DFT results

TaGaAl2 (space group I4/mmm) | r²SCAN | Drude plasma frequency: 2.22 eV | √⟨v_F²⟩: 4.62 ×10⁵ m/s | product of resistivity and mean free path: 57.6 ×10⁻¹⁶ Ω m² | plasma frequency along the direction where it is lowest: 1.93 eV | maximum plasma energy ħω_p: 2.36 eV | resistivity–mean free path product along the best axis: 55.6 ×10⁻¹⁶ Ω m²
V2Ru3Ge (space group Cmmm) | r²SCAN | Drude plasma frequency: 2.71 eV | √⟨v_F²⟩: 2.88 ×10⁵ m/s | product of resistivity and mean free path: 20.1 ×10⁻¹⁶ Ω m² | plasma frequency along the direction where it is lowest: 2.15 eV | maximum plasma energy ħω_p: 3.24 eV | resistivity–mean free path product along the best axis: 14.3 ×10⁻¹⁶ Ω m²
YNiPb (space group Pnma) | r²SCAN | Drude plasma frequency: 3.51 eV | √⟨v_F²⟩: 4.49 ×10⁵ m/s | product of resistivity and mean free path: 18.8 ×10⁻¹⁶ Ω m² | plasma frequency along the direction where it is lowest: 3.12 eV | maximum plasma energy ħω_p: 4.06 eV | resistivity–mean free path product along the best axis: 14.0 ×10⁻¹⁶ Ω m²
Ca2Cu3Zn2 (space group C2/m) | r²SCAN | Drude plasma frequency: 5.44 eV | √⟨v_F²⟩: 7.16 ×10⁵ m/s | product of resistivity and mean free path: 12.7 ×10⁻¹⁶ Ω m² | plasma frequency along the direction where it is lowest: 3.56 eV | maximum plasma energy ħω_p: 6.25 eV | resistivity–mean free path product along the best axis: 9.85 ×10⁻¹⁶ Ω m²
Ca3Ni2O6 (space group I4/mmm) | r2SCAN+U | Drude plasma frequency: 1.49 eV | √⟨v_F²⟩: 2.39 ×10⁵ m/s | product of resistivity and mean free path: 59.7 ×10⁻¹⁶ Ω m² | plasma frequency along the direction where it is lowest: 0.07 eV | maximum plasma energy ħω_p: 1.83 eV | resistivity–mean free path product along the best axis: 39.8 ×10⁻¹⁶ Ω m²
Ag2Au4Ga (space group C2/m) | r²SCAN | Drude plasma frequency: 6.51 eV | √⟨v_F²⟩: 10.4 ×10⁵ m/s | product of resistivity and mean free path: 12.7 ×10⁻¹⁶ Ω m² | plasma frequency along the direction where it is lowest: 5.56 eV | maximum plasma energy ħω_p: 7.12 eV | resistivity–mean free path product along the best axis: 10.9 ×10⁻¹⁶ Ω m²
LaCuAl2 (space group Cmcm) | r²SCAN | Drude plasma frequency: 4.25 eV | √⟨v_F²⟩: 4.85 ×10⁵ m/s | product of resistivity and mean free path: 13.7 ×10⁻¹⁶ Ω m² | plasma frequency along the direction where it is lowest: 2.89 eV | maximum plasma energy ħω_p: 4.87 eV | resistivity–mean free path product along the best axis: 10.4 ×10⁻¹⁶ Ω m²
Mg3AgZn8 (space group R3m) | r²SCAN | Drude plasma frequency: 5.91 eV | √⟨v_F²⟩: 9.72 ×10⁵ m/s | product of resistivity and mean free path: 14.5 ×10⁻¹⁶ Ω m² | plasma frequency along the direction where it is lowest: 5.86 eV | maximum plasma energy ħω_p: 6.01 eV | resistivity–mean free path product along the best axis: 14.1 ×10⁻¹⁶ Ω m²
Y2Ni3PtSi4 (space group P-4m2) | r²SCAN | Drude plasma frequency: 4.73 eV | √⟨v_F²⟩: 5.78 ×10⁵ m/s | product of resistivity and mean free path: 13.5 ×10⁻¹⁶ Ω m² | plasma frequency along the direction where it is lowest: 4.02 eV | maximum plasma energy ħω_p: 5.05 eV | resistivity–mean free path product along the best axis: 11.7 ×10⁻¹⁶ Ω m²
Rb3Pb2CeS6 (space group C2/m) | r2SCAN+rVV10 | Drude plasma frequency: 1.51 eV | √⟨v_F²⟩: 2.06 ×10⁵ m/s | product of resistivity and mean free path: 46.8 ×10⁻¹⁶ Ω m² | plasma frequency along the direction where it is lowest: 0.29 eV | maximum plasma energy ħω_p: 1.85 eV | resistivity–mean free path product along the best axis: 31.1 ×10⁻¹⁶ Ω m²
Sc3Pd3Al2 (space group P63/mcm) | r²SCAN | Drude plasma frequency: 3.54 eV | √⟨v_F²⟩: 3.67 ×10⁵ m/s | product of resistivity and mean free path: 16.0 ×10⁻¹⁶ Ω m² | plasma frequency along the direction where it is lowest: 3.00 eV | maximum plasma energy ħω_p: 4.42 eV | resistivity–mean free path product along the best axis: 10.4 ×10⁻¹⁶ Ω m²
TlPu3Br8 (space group R-3m) | r2SCAN+U | Drude plasma frequency: 0.42 eV | √⟨v_F²⟩: 0.64 ×10⁵ m/s | product of resistivity and mean free path: 227 ×10⁻¹⁶ Ω m² | plasma frequency along the direction where it is lowest: 0.02 eV | maximum plasma energy ħω_p: 0.52 eV | resistivity–mean free path product along the best axis: 151 ×10⁻¹⁶ Ω m²
Nb4Mo2Sn3C3 (space group C2/c) | r²SCAN | Drude plasma frequency: 3.82 eV | √⟨v_F²⟩: 3.90 ×10⁵ m/s | product of resistivity and mean free path: 14.7 ×10⁻¹⁶ Ω m² | plasma frequency along the direction where it is lowest: 2.74 eV | maximum plasma energy ħω_p: 4.30 eV | resistivity–mean free path product along the best axis: 12.0 ×10⁻¹⁶ Ω m²
Ti6IrSn (space group Pm-3) | r²SCAN | Drude plasma frequency: 2.17 eV | √⟨v_F²⟩: 1.76 ×10⁵ m/s | product of resistivity and mean free path: 19.8 ×10⁻¹⁶ Ω m²
Pd4Zn3In (space group R-3m) | r²SCAN | Drude plasma frequency: 7.09 eV | √⟨v_F²⟩: 8.82 ×10⁵ m/s | product of resistivity and mean free path: 8.94 ×10⁻¹⁶ Ω m² | plasma frequency along the direction where it is lowest: 6.99 eV | maximum plasma energy ħω_p: 7.14 eV | resistivity–mean free path product along the best axis: 8.85 ×10⁻¹⁶ Ω m²
Rh2B (space group Pnma) | r²SCAN | Drude plasma frequency: 3.27 eV | √⟨v_F²⟩: 2.51 ×10⁵ m/s | product of resistivity and mean free path: 12.8 ×10⁻¹⁶ Ω m² | plasma frequency along the direction where it is lowest: 2.93 eV | maximum plasma energy ħω_p: 3.47 eV | resistivity–mean free path product along the best axis: 11.3 ×10⁻¹⁶ Ω m²
Sr4Ag2O (space group I4/mmm) | r²SCAN | Drude plasma frequency: 3.08 eV | √⟨v_F²⟩: 5.63 ×10⁵ m/s | product of resistivity and mean free path: 30.5 ×10⁻¹⁶ Ω m² | plasma frequency along the direction where it is lowest: 1.89 eV | maximum plasma energy ħω_p: 3.53 eV | resistivity–mean free path product along the best axis: 24.2 ×10⁻¹⁶ Ω m²
Hf2TiZnN (space group P4/mmm) | r²SCAN | Drude plasma frequency: 3.19 eV | √⟨v_F²⟩: 3.56 ×10⁵ m/s | product of resistivity and mean free path: 18.3 ×10⁻¹⁶ Ω m² | plasma frequency along the direction where it is lowest: 3.05 eV | maximum plasma energy ħω_p: 3.27 eV | resistivity–mean free path product along the best axis: 17.6 ×10⁻¹⁶ Ω m²
Sc6RuTe2 (space group P-62m) | r²SCAN | Drude plasma frequency: 1.76 eV | √⟨v_F²⟩: 1.74 ×10⁵ m/s | product of resistivity and mean free path: 30.5 ×10⁻¹⁶ Ω m² | plasma frequency along the direction where it is lowest: 1.67 eV | maximum plasma energy ħω_p: 1.93 eV | resistivity–mean free path product along the best axis: 24.8 ×10⁻¹⁶ Ω m²
Ba2Au4Ga3Bi (space group P-4m2) | r²SCAN | Drude plasma frequency: 3.74 eV | √⟨v_F²⟩: 4.86 ×10⁵ m/s | product of resistivity and mean free path: 21.2 ×10⁻¹⁶ Ω m² | plasma frequency along the direction where it is lowest: 2.46 eV | maximum plasma energy ħω_p: 4.24 eV | resistivity–mean free path product along the best axis: 16.7 ×10⁻¹⁶ Ω m²
Sc2Bi (space group I4/mmm) | r²SCAN | Drude plasma frequency: 2.51 eV | √⟨v_F²⟩: 2.95 ×10⁵ m/s | product of resistivity and mean free path: 24.2 ×10⁻¹⁶ Ω m² | plasma frequency along the direction where it is lowest: 2.24 eV | maximum plasma energy ħω_p: 2.64 eV | resistivity–mean free path product along the best axis: 22.5 ×10⁻¹⁶ Ω m²
Zn4Ga2Al (space group R-3m) | r²SCAN | Drude plasma frequency: 9.25 eV | √⟨v_F²⟩: 13.4 ×10⁵ m/s | product of resistivity and mean free path: 8.24 ×10⁻¹⁶ Ω m² | plasma frequency along the direction where it is lowest: 8.85 eV | maximum plasma energy ħω_p: 9.98 eV | resistivity–mean free path product along the best axis: 7.82 ×10⁻¹⁶ Ω m²
HfTiNi2Cu2Ga2 (space group P-4m2) | r²SCAN | Drude plasma frequency: 3.34 eV | √⟨v_F²⟩: 3.88 ×10⁵ m/s | product of resistivity and mean free path: 17.7 ×10⁻¹⁶ Ω m² | plasma frequency along the direction where it is lowest: 3.20 eV | maximum plasma energy ħω_p: 3.41 eV | resistivity–mean free path product along the best axis: 16.9 ×10⁻¹⁶ Ω m²
Y2Cu4ZnGe3 (space group P-4m2) | r²SCAN | Drude plasma frequency: 4.94 eV | √⟨v_F²⟩: 7.19 ×10⁵ m/s | product of resistivity and mean free path: 15.3 ×10⁻¹⁶ Ω m² | plasma frequency along the direction where it is lowest: 4.40 eV | maximum plasma energy ħω_p: 5.19 eV | resistivity–mean free path product along the best axis: 13.5 ×10⁻¹⁶ Ω m²
ScHf2ZnN (space group P4/mmm) | r²SCAN | Drude plasma frequency: 4.01 eV | √⟨v_F²⟩: 4.98 ×10⁵ m/s | product of resistivity and mean free path: 15.4 ×10⁻¹⁶ Ω m² | plasma frequency along the direction where it is lowest: 4.00 eV | maximum plasma energy ħω_p: 4.02 eV | resistivity–mean free path product along the best axis: 15.4 ×10⁻¹⁶ Ω m²
Y6Zn2In (space group Immm) | r²SCAN | Drude plasma frequency: 1.56 eV | √⟨v_F²⟩: 1.81 ×10⁵ m/s | product of resistivity and mean free path: 39.5 ×10⁻¹⁶ Ω m² | plasma frequency along the direction where it is lowest: 1.22 eV | maximum plasma energy ħω_p: 1.71 eV | resistivity–mean free path product along the best axis: 32.0 ×10⁻¹⁶ Ω m²
NiPt5Ag2 (space group I4/mmm) | r²SCAN | Drude plasma frequency: 4.73 eV | √⟨v_F²⟩: 4.10 ×10⁵ m/s | product of resistivity and mean free path: 11.8 ×10⁻¹⁶ Ω m² | plasma frequency along the direction where it is lowest: 3.50 eV | maximum plasma energy ħω_p: 5.23 eV | resistivity–mean free path product along the best axis: 9.44 ×10⁻¹⁶ Ω m²
Sc6PtCu2 (space group Immm) | r²SCAN | Drude plasma frequency: 1.93 eV | √⟨v_F²⟩: 1.79 ×10⁵ m/s | product of resistivity and mean free path: 26.4 ×10⁻¹⁶ Ω m² | plasma frequency along the direction where it is lowest: 1.82 eV | maximum plasma energy ħω_p: 2.03 eV | resistivity–mean free path product along the best axis: 24.4 ×10⁻¹⁶ Ω m²
Ca2Ga5Sn (space group Cmcm) | r²SCAN | Drude plasma frequency: 3.26 eV | √⟨v_F²⟩: 5.49 ×10⁵ m/s | product of resistivity and mean free path: 27.2 ×10⁻¹⁶ Ω m² | plasma frequency along the direction where it is lowest: 2.91 eV | maximum plasma energy ħω_p: 3.87 eV | resistivity–mean free path product along the best axis: 21.0 ×10⁻¹⁶ Ω m²
La2ScAu3Ge4 (space group P-4m2) | r²SCAN | Drude plasma frequency: 2.61 eV | √⟨v_F²⟩: 4.77 ×10⁵ m/s | product of resistivity and mean free path: 43.1 ×10⁻¹⁶ Ω m² | plasma frequency along the direction where it is lowest: 1.06 eV | maximum plasma energy ħω_p: 3.10 eV | resistivity–mean free path product along the best axis: 31.5 ×10⁻¹⁶ Ω m²
Sc5Ni2Cu (space group I4/mcm) | r²SCAN | Drude plasma frequency: 1.96 eV | √⟨v_F²⟩: 1.77 ×10⁵ m/s | product of resistivity and mean free path: 25.1 ×10⁻¹⁶ Ω m² | plasma frequency along the direction where it is lowest: 1.80 eV | maximum plasma energy ħω_p: 2.24 eV | resistivity–mean free path product along the best axis: 20.7 ×10⁻¹⁶ Ω m²
YScIn2 (space group P4/mmm) | r²SCAN | Drude plasma frequency: 3.79 eV | √⟨v_F²⟩: 4.75 ×10⁵ m/s | product of resistivity and mean free path: 18.7 ×10⁻¹⁶ Ω m² | plasma frequency along the direction where it is lowest: 3.50 eV | maximum plasma energy ħω_p: 3.93 eV | resistivity–mean free path product along the best axis: 17.8 ×10⁻¹⁶ Ω m²